| compound | space group | system | method | remark | result | experiment |
|---|---|---|---|---|---|---|
| wurtzite MgO | P63mc | - | DD-RSH-CAM | - | calculated band gap 7.21 eV | MgO (magnesia, Fm-3m): band gap = 7.8 eV |
| Ge₄NiPd₂ | R3̄m | - | hybrid DFT (HSE06) | - | lowest Γ-point phonon frequency excluding acoustic modes (imaginary reported as negative) 53.33 1/cm | - |
| NbIrPb | F-43m | - | DFT (r2SCAN) | - | isotropic Poisson ratio (VRH) 0.344; longitudinal wave velocity of the polycrystalline aggregate 4.396 km/s; polycrystalline transverse sound velocity 2.145 km/s; Debye characteristic temperature from elastic data 261.1 K | - |
| cadmium cyanamide (CdCN₂) | R3̄m | (112̄0)-plane biaxial strain: +0.8% | hybrid DFT (HSE06) | - | calculated min. direct gap 3.637 eV; E(ε) − E(0) 0.920 meV/atom; mean in-plane normal stress in the tension-positive convention 1.511 GPa | - |
| BeHg₃S₂Te₂ | R3m | - | optB86b-vdW | doubtful: it includes the strain energy of another functional's geometry | formation energy per atom -0.21 eV/atom | - |
| AsO₆Ra₂Y | Fm3̄m | - | hybrid DFT (HSE06) | - | calculated min. direct gap 5.054 eV | - |
| LiZr₃ | P6₃/mmc | - | PET-OMAD-S (machine-learned potential) | without LO-TO splitting | highest-frequency Γ mode without LO–TO splitting 392 1/cm | - |
| Al₃NP₂ | P3m1 | under 20 GPa | hybrid DFT (HSE06) | - | change in cell volume -13.27 % | - |
| As₂Mn₃O₂Sr₂ | I4̄m2 | - | hybrid DFT (HSE06) | - | formation energy per atom -1.60 eV/atom | - |
| ordered In₀.₁₂₅Ga₀.₃₇₅Al₀.₅Sb | R3m | - | PET-OMat-S (machine-learned potential) | - | isotropic shear modulus μ (Hill approximation) 26.35 GPa; Young's modulus (Voigt–Reuss–Hill average) 66.13 GPa; elastic tensor component C11 83.73 GPa; elastic tensor component C12 27.30 GPa; elastic tensor component C13 22.58 GPa; elastic tensor component C33 92.06 GPa | - |
| Cs₃Hg₂Rb₃Te₃Zn | Imm2 | - | DFT (PBEsol) | - | formation energy per atom -0.64 eV/atom | - |
| Co₂GaY₃ | P4/mmm | - | AM05 | - | calculated band gap 0.00 eV | - |
| RbBrF2 | P63/mmc | +2% biaxial strain in the (0001) plane | revTPSS | - | E(ε) − E(0) -0.266 meV/atom; mean in-plane normal stress in the tension-positive convention 0.325 GPa | - |
| ordered In₀.₆Al₀.₄P₀.₆Sb₀.₄ | R3m | - | PET-OMat-S (machine-learned potential) | - | formation energy per atom -0.20 eV/atom | - |
| CaCr₄MnSe₈ | F4̄3m | -1% [111] uniaxial strain | PET-OMat-S (machine-learned potential) | - | cell volume per atom 23.1 Å^3/atom | - |
| SnTaTi₂ | P4/mmm | - | r²SCAN+rVV10 | - | cell volume per atom 18.0 Å^3/atom | - |
| ZnInAlS4 | I-4 | +3% biaxial strain in the (100) plane | DFT (r2SCAN) | - | static dielectric constant ε_0 8.4 | - |
| B₂In₂O₄SSe | Cm | - | DFT (PBEsol) | doubtful | electron effective mass m* 0.34 m0 | - |
| stannite silver zinc tin sulfide | - | (110) biaxial strain, ε_∥ = +1%, ε_⊥ = 0 | DFT (PBEsol) | - | lowest Γ-point phonon frequency excluding acoustic modes (imaginary reported as negative) 47.74 1/cm | - |
| Al₂N₄ZnZr | Pm | - | hybrid DFT (HSE06) | - | D_calc 4.614 g/cm3; nearest-neighbor distance averaged over all atoms 1.921 Å; lattice parameter along the a axis 5.292 Å; cell length b 3.284 Å; lattice parameter c 5.521 Å; angle β between the conventional lattice vectors a and c 90.46 deg | - |
| Ba₃O₉Sn₂Ti | P3̄m1 | - | DFT (r2SCAN) | - | D_calc 6.830 g/cm3; nearest-neighbor distance averaged over all atoms 2.190 Å; lattice parameter along the a axis 5.777 Å; lattice parameter c 7.077 Å; average distance from the Ti site to its 6 nearest neighbors 1.988 Å | - |
| C₄TiV₃ | Pmm2 | - | DFT (r2SCAN) | - | cell volume per atom 11.7 Å^3/atom | - |
| Si₂TaZn | P4/mmm | - | r²SCAN+rVV10 | - | formation energy per atom 0.14 eV/atom | - |
| Na₂Se₄TaTl | I4̄2m | - | MACE-MPA-0 (machine-learned potential) | - | cell volume per atom 28.9 Å^3/atom | - |
| CoFe₂Ni₃ | P2/m | - | DFT (PBEsol) | - | formation energy per atom -0.04 eV/atom | - |
| Al₅Ni | I4/mcm | - | hybrid DFT (HSE06) | - | mean density of states in a window of roughly ±0.4 eV centred on E_F 0.226 states/eV per atom | - |
| GePt₂Zn₂ | P3̄m1 | - | DFT (r2SCAN) | - | electron-phonon resistivity at 300 K 18.1 μΩ cm | - |
| sodium hydrogen selenide (NaHSe) | P2₁/m | - | DFT (r2SCAN) | - | calculated band gap 3.20 eV | - |
| GeSiW | P6̄2m | in the unit cell of RuGeSi | DFT (PBEsol) | doubtful | mean density of states in a window of roughly ±0.2 eV centred on E_F 0.530 states/eV per atom | - |
| CaPdN | P42/mmc | on the lattice of CaNiN | DFT (PBEsol) | - | mean density of states in a window of roughly ±0.2 eV centred on E_F 0.286 states/eV per atom; Drude plasma energy ħω_p averaged over directions 4.952 eV; intraband plasma frequency ω_p (E ∥ ab) 6.025 eV; product of resistivity and electron mean free path, averaged over directions 14.27 10⁻¹⁶ Ω m²; basal-plane ρλ 9.662 10⁻¹⁶ Ω m² | - |
| BiO₆Sr₂Y | C2/m | - | DD-PBE0+SOC | - | calculated min. direct gap 4.493 eV | - |
| Sn5Si3C2 | R3m | - | DFT-LDA | - | mean density of states in a window of roughly ±0.2 eV centred on E_F 0.475 states/eV per atom | - |